LuCdSn in I4/mmm, no. 139 was studied in r2SCAN, where its worst-axis ρ_0λ equals 50.3 ×10⁻¹⁶ Ω m².
ThSc3Ru4 in R-3m, no. 166 was studied in r2SCAN, where its worst-axis ρ_0λ equals 17.5 ×10⁻¹⁶ Ω m².